We ran SevenNet-l3i5 (machine-learned potential) on K$_2$NbVS$_4$ [P$\bar{6}$m2, #187] and found that its C$_{44}$ is 25.78 GPa, its Poisson's ratio (Voigt–Reuss–Hill average) is 0.266, its aggregate compressional wave velocity V$_P$ is 5.264 km s⁻¹, its polycrystalline shear wave velocity is 2.971 km s⁻¹ and its Debye temperature derived from elastic moduli is 362.2 K.

We ran DFT-LDA on TiPdPb [F$\bar{4}$3m, #216] and found that its C$_{44}$ is 51.03 GPa, its Poisson's ratio (Voigt–Reuss–Hill average) is 0.350, its aggregate compressional wave velocity V$_P$ is 4.328 km s⁻¹, its polycrystalline shear wave velocity is 2.079 km s⁻¹ and its Debye temperature derived from elastic moduli is 258.4 K.

When HfFePtSi$_2$ [I$\bar{4}$m2, #119] is calculated with PET-OMat-S (machine-learned potential), the C$_{44}$ is 82.16 GPa, the Poisson's ratio (Voigt–Reuss–Hill average) is 0.306, the aggregate compressional wave velocity V$_P$ is 5.207 km s⁻¹, the polycrystalline shear wave velocity is 2.752 km s⁻¹ and the Debye temperature derived from elastic moduli is 373.7 K.

When CaPbMo$_2$O$_8$ [I$\bar{4}$, #82] is calculated with SevenNet-l3i5 (machine-learned potential), the C$_{44}$ is 22.42 GPa, the Poisson's ratio (Voigt–Reuss–Hill average) is 0.329, the aggregate compressional wave velocity V$_P$ is 4.267 km s⁻¹, the polycrystalline shear wave velocity is 2.152 km s⁻¹ and the Debye temperature derived from elastic moduli is 293.8 K.